- HfIr3CoRh2As4 (space group No. 6): WC (remark: doubtful: it includes the strain energy of another functional's geometry) energy of mixing from HfIr3Rh3As4 and HfIr3Co3As4 in the Amm2 structure 9.863 meV/atom